DFT results

| crystal | symmetry | system | method | remark | result |
|---|---|---|---|---|---|
| SrZn3 | R-3m | - | DFT-LDA | - | calculated band gap 0.00 eV |
| Ga8PAs4Sb3 | Cm | neutral gallium vacancy (site 5 of 8), 32-atom cell | PBE0 | doubtful: the step to a band edge, which was taken from another method's bands, may not hold here | calculated gap between filled and empty levels 0.000 eV |
| Al3Ag2La2 | C2/m | - | HSE06 hybrid DFT | - | density of states within about 0.4 eV of the Fermi level 0.511 states/eV per atom |
| MgLa2Cu4Si3 | P-4m2 | In substituting for Mg, 1 in 4 | BEEF-vdW | doubtful: it includes the strain energy of another functional's geometry | substitution energy -0.02 eV |
| Bi3TlCs4 | Pmm2 | - | HSE06 hybrid DFT | - | density of states within about 0.4 eV of the Fermi level 0.271 states/eV per atom |
| Ag2Pd7Ca3 | C2/m | neutral silver vacancy, 36-atom cell, from the pure elements | HSE06 hybrid DFT | doubtful: it includes the strain energy of another functional's geometry | defect formation energy 0.69 eV |
| Rh2Ti | - | slab model of the (010) surface, about 12 Å thick, with Mn for the outermost Ti | HSE03 | - | density of states within about 0.2 eV of the Fermi level 0.747 states/eV per atom; spin polarisation near the Fermi level -5.70 %; largest spin moment on one atom 4.410 μB |
| GaAlZn4Ag2Se8 | Amm2 | - | HSE06 hybrid DFT | - | volume 24.0 Å³/atom |
| SnPb2S3 | - | slab model of the (100) surface, about 8 Å thick ({110} on the underlying cubic axes), with Zn for the outermost Pb | vdW-DF-cx | - | calculated band gap 0.66 eV |
| Cu2AgPt | P4/mmm | silver-site palladium, 1 in 8 | HSE06 hybrid DFT | - | substitution energy -0.51 eV |
| In3AuCo2Ni4 | Pm | - | HSE06 hybrid DFT | doubtful | energy of formation -0.07 eV/atom |
| AlRh2Ta(110) surface | P4/mmm | 4.1 Å film | HSE03 | - | density of states within about 0.2 eV of the Fermi level 0.596 states/eV per atom |
| mullite-type Al4Bi2O9 | - | bismuth-site germanium, 1 in 4 | r2SCAN+D3(BJ)-ATM | - | substitution energy 0.61 eV |
| PdKCsH6 | F-43m | - | DD-PBE0 | - | calculated band gap 6.07 eV |
| Co2PdNi | P-6m2 | (11-20) surface, 5.1 Å film | HSE06 hybrid DFT | doubtful: the cells may be in different spin or electronic states, so their differences needn't come from the stated change | net moment 1.31 μB/atom |
| Ag2Pd4La | I4/mmm | neutral lanthanum vacancy, 28-atom cell, from the pure elements | PET-OMat-S (machine-learned potential) | - | defect formation energy 4.96 eV |
| In2PdSc(001) surface | Cmcm | 14.5 Å film | HSE12s | - | calculated band gap 0.00 eV |
| VNi2Al | Fm-3m | Hg substituting for Al, 1 in 8 | r2SCAN+SOC | - | substitution energy 1.72 eV |
| Ga3In4P3As4 | Cm | indium-site titanium (next to 3 As and 1 P), 1 in 12 | r2SCAN+D3(BJ)-ATM | - | substitution energy -0.07 eV |
| Al3GaInP5 | R3m | - | HSE03 | - | calculated band gap 1.65 eV |
| Ga2Y4O | I4/mmm | neutral gallium vacancy, 35-atom cell | r2SCAN meta-GGA | - | density of states within about 0.4 eV of the Fermi level 0.488 states/eV per atom |
| InAg5Sr | - | slab model of the (100) surface, about 7 Å thick, with Hg for the outermost Ag | DFT (PBEsol) | doubtful | density of states within about 0.2 eV of the Fermi level 0.293 states/eV per atom |
| Cd5S2SeTe2 | Cm | neutral sulfur vacancy (site 1 of 2), 30-atom cell, from the pure elements | DFT (PBEsol) | - | defect formation energy 2.73 eV |
| Sn5PbTe6 | C2/m | - | r2SCAN meta-GGA | doubtful: the gap is so narrow that the bands may be inverted | mean electron mass 0.12 m_e |
| Au2CaSr2(101) surface | P4/mbm | 11.8 Å film | MS-PBEl | - | work function 2.62 eV |
| LaBaNO | R3m | neutral barium-on-lanthanum antisite, 28-atom cell, from the pure elements | DFT-LDA | doubtful: it includes the strain energy of another functional's geometry | defect formation energy 2.63 eV |
| CdBe2Se2S | Cc | - | DFT (PBEsol) | - | volume 19.0 Å³/atom |
| AuNb8(100) surface | I4/mmm | 19.3 Å film | SOGGA | - | density of states within about 0.2 eV of the Fermi level 1.080 states/eV per atom |
| SrCuInS3 | P21/m | - | r2SCAN meta-GGA | - | calculated band gap 0.98 eV |
| IrSbS(010) surface | Pca21 | 6.0 Å film | HSE06 hybrid DFT | - | calculated band gap 0.79 eV |
| ZrRuSb | F-43m | Pb substituting for Sb, 12.5% Pb | r2SCAN meta-GGA | - | lattice constant a 6.329 Å; mean distance from the doped site to its 4 nearest neighbours 2.790 Å; change in volume per atom 0.697 % |
| Ni6PtCu3Co4 | P1 | - | MACE-MPA-0 (machine-learned potential) | - | volume 11.6 Å³/atom |